DFT results

Q: What does HSE06 give for the (100) facet of tetragonal Ir₃Co intermetallic [I4/mmm] (7.5 Å film)?
A: The calculated band gap is 0.0 eV.

Task: estimate the PET-OMat-S (machine-learned potential) result for Mg3CdHf4Bi4 [Amm2].
Answer: bulk modulus 60 GPa